crystal & space group & system & theory & remark & result \\
\hline
CrPS4 & C2/m & sheet, 2 layers & rev-vdW-DF2 & - & electron affinity (EA) 5.25 eV \\
2H-cuprous aluminate & P6$_3$/mmc & - & WC & - & calculated E$_{gap}$ 1.94 eV \\
fluorite-type PtGa2 & Fm-3m & neutral Pt interstitial, 24-atom cell & DFT-r2SCAN & - & electronic density of states near the Fermi level (within about 0.4 eV) 0.362 states/eV per atom \\
Ga$_2$AlAsSb$_2$ (100) & Imm2 & 4.3 Å thick film & HSE06@PBE & - & calculated E$_{gap}$ 1.37 eV \\
tantalum tetratelluride (TaTe$_4$) & P4/mcc & (110)-oriented surface, 9.2 Å thick film & DFT (LDA) & - & work function φ 4.21 eV \\
CrCoCu (010) & Imm2 & 8.7 Å thick film & DFT (LDA) & doubtful & work function φ 5.01 eV \\
SnSi$_3$ & P-6m2 & - & DFT-r2SCAN & - & lattice constant a 4.024 angstrom; lattice parameter c 13.37 angstrom \\
NbSiC$_2$ (11-20) & R3m & 6.4 Å thick film & DFT-PBE & - & electron affinity (EA) 4.04 eV \\
MgZn$_2$O$_3$ & Cm & V$_{Mg}$ (q = 0) (site 1 of 2), 24-atom supercell & DFT (LDA) & - & average outward relaxation of the first-neighbor shell around the defect 0.177 angstrom; largest host-atom relaxation distance 0.187 angstrom \\
Zr$_4$H$_7$O & P-43m & V$_{Zr}$ (q = 0), relative to the pure elements, supercell of 24 atoms & DFT (LDA) & doubtful: it includes the strain energy of another functional's geometry & formation energy E$_f$ 3.56 eV \\
magnesium metasilicate (MgSiO$_3$) & C2/m & - & DFT-PBE & - & closest atom–atom distance 1.605 angstrom \\
InGaSeTe & R3m & - & PBE+D3(BJ) & - & bulk elastic modulus 26 GPa \\
BiVS$_2$Se$_2$ & Pm & - & PBE+D3(BJ) & - & lattice constant a 5.472 angstrom; lattice parameter b 3.589 angstrom; lattice parameter c 6.805 angstrom; D$_{calc}$ 5.995 g/cm^3; nearest-neighbor distance averaged over all atoms 2.456 angstrom; lattice angle β of the conventional cell 92.60 degrees \\
cesium hydrogen difluoride (CsHF$_2$) & - & (100) film, ca. 9 Å thick, in the ordered crystal's own setting, outermost F sites occupied by Br & DFT-HSE06 & - & calculated minimum direct energy gap 5.289 eV \\
WSBr & F-43m & V substituting for W, 1 in 8 & DFT-PBE & - & ΔE$_{sub}$ -1.03 eV \\
HfZr$_3$O$_8$ & P-4m2 & Nb$_{Zr}$ (site 2 of 2), site fraction 1/12 & DFT-PBE & - & lattice constant a 3.612 angstrom; lattice parameter c 10.52 angstrom; mean distance between the dopant and its 4 nearest neighbours 2.003 angstrom; per-atom volume change ΔV/V$_0$ -0.277 % \\
Zr2Rh & I4/mcm & - & DFT (LDA) & - & electronic density of states near the Fermi level (within about 0.4 eV) 1.269 states/eV per atom \\
Cs$_3$K$_9$In$_2$As$_6$ & Pm & - & DFT-PBE & - & atomic volume 36.5 A^3/atom \\
CdCl2 & C2/m & Mg substituting for Cd, 1 in 12 & vdW-DF-cx & doubtful: it includes the strain energy of another functional's geometry & ΔE$_{sub}$ -2.44 eV \\
CoNiSi2 & P21 & - & PET-OMat-S (machine-learned potential) & - & formation energy per atom -0.52 eV per atom \\
Mg5Zn2O7 & C2/m & (001) surface, 13.2 Å film & rigid-ion Morse (force field) & - & surface energy per unit area 1.57 J/m² \\
HfTiSSe$_3$ & Pm & - & PBE+D3(BJ) & - & formation energy per atom -1.29 eV per atom \\
ScGa3Al2N6 & P3m1 & neutral Sc-on-Al antisite (site 2 of 2), 36-atom cell & DFT (LDA) & - & average outward relaxation of the first-neighbor shell around the defect 0.143 angstrom; largest host-atom relaxation distance 0.163 angstrom \\
SnGe$_3$S$_6$Se$_2$ & P1 & - & DFT-PBEsol & - & speed of sound (shear waves, polycrystal) 1.732 km/s; θ$_D$ from the mean sound velocity 194.5 K \\